crystal; symmetry; theory; Im ε_inter at ħω = 3 eV; Im ε_inter at ħω = 5 eV
N3Np2; Ia-3, no. 206; r2SCAN; 7.7; 7.4